How well do first-principles methods describe ilmenite CoMnO3?

### Lattice constant a
| source | value | notes |
|---|---|---|
| lab | 4.933 Å | ilmenite, 298 K |
| DFT-PBE | 4.892 Å | calculated |
| PBE+U | 5.002 Å | calculated |
| DFT-r2SCAN | 4.903 Å | calculated |
| DFT-PBEsol | 4.813 Å | calculated |

### Curie temperature
| source | value | notes |
|---|---|---|
| lab | 391 K | - |
| lab | 394 K | - |
| lab | 397 K | ilmenite |
| r2SCAN+U fit to orders, Monte Carlo | 213 K | calculated |

### Net moment
| source | value | notes |
|---|---|---|
| lab | 0.14 μB | saturation moment per atom, ilmenite, approximate, per formula unit |
| lab | 0.144 μB | saturation moment per atom, ilmenite, extrapolated to 0 K and infinite field |
| DFT-PBE | 0 μB/atom | calculated |
| optPBE-vdW | 0 μB/atom | calculated |
| AM05 | 0 μB/atom | calculated |
| DFT-HSE06 | 0 μB/atom | calculated |
| DFT (LDA) | 0 μB/atom | calculated |
| r2SCAN+U | 0 μB/atom | calculated |
| DFT-r2SCAN | 0 μB/atom | calculated |
| PBE+U | 0 μB/atom | calculated |
| AM05+SOC | 0.001 μB/atom | calculated |
| SCAN | 0 μB/atom | calculated |
| DFT-PBEsol | 0 μB/atom | calculated |
| r2SCAN+rVV10 | 0 μB/atom | calculated |

### Lattice constant c
| source | value | notes |
|---|---|---|
| lab | 13.71 Å | ilmenite, 298 K |
| DFT-PBE | 13.85 Å | calculated |
| DFT-PBEsol | 13.65 Å | calculated |
| DFT-r2SCAN | 13.64 Å | calculated |
| PBE+U | 13.86 Å | calculated |